When Cs3 Li1 Pb4 [Cmcm] is calculated with PBE, the magnetic moment per atom is 0.0 Bohr magnetons per atom.

When Ba2 Cl1 Cu1 O2 [R3m] is calculated with r²SCAN, the r2SCAN high-frequency relative permittivity is 3.57.

When Cs2BaEuI6 [P21/c] is calculated with PBE, the mass density is 4.07 g/cm³, the formation energy with respect to competing phases is 2 meV per atom and the atomization energy per atom is 2.99 eV/atom.

We ran r²SCAN on YPt2Ga [Cmcm] and found that its mass density is 12.65 g/cm³, its atomization energy per atom is 5.71 eV/atom and its density of states at the Fermi level is 0.434 per eV per atom.